Calculated properties

TiV₂O₄ (No. 227) by r2SCAN+U with independent particles and r2SCAN+U's gap, where absorption reaches 1 per μm (remark: by direct transitions alone, 0.12 eV above the indirect gap) -> absorption onset (α = 1 μm⁻¹) 1.44 eV